First-principles data

HfMnAu4 [C2/m] by r2SCAN+rVV10 => magnetic moment per atom 0.73 μB/atom
BiSTe [C2/m] by DFT-PBEsol => shear modulus (VRH average) 10.48 GPa, isotropic Young's modulus in the Voigt–Reuss–Hill (VRH) scheme 27.69 GPa, Poisson's ratio from the Hill-averaged bulk and shear moduli 0.322, isotropic aggregate VP 2.426 km/s, transverse sound velocity vt of the polycrystalline aggregate 1.244 km/s, elastic Debye temperature θD 133.3 K
AcK2LaTe4 [P2/m] by DFT-PBEsol => εs 12.8
Ba2Au [R-3m] by DFT-PBEsol => electronic DOS in a window of about ±0.2 eV centered on the Fermi energy 0.871 states/eV per atom, average band velocity magnitude at EF 4.011 10⁵ m/s, shear modulus (VRH average) 5.88 GPa, isotropic Young's modulus in the Voigt–Reuss–Hill (VRH) scheme 15.21 GPa, C11 26.22 GPa, C12 11.26 GPa
B2CaHfO6 [R-3c] by DFT-HSE06 => lowest optical-branch frequency at the BZ center (negative for an imaginary mode) 49.91 1/cm
AgCuZn2 [Pmmn] by optB86b-vdW => electronic DOS in a window of about ±0.4 eV centered on the Fermi energy 0.290 states/eV per atom
BaEu4Na [P4/mmm] by DFT-r2SCAN (remark: without LO-TO splitting) => maximum zone-center phonon frequency (no LO-TO splitting) 122 1/cm
CaGaH5 [P21], +3% biaxial strain in the (001) plane, other dimensions held by DFT-HSE06 => computed energy gap 3.36 eV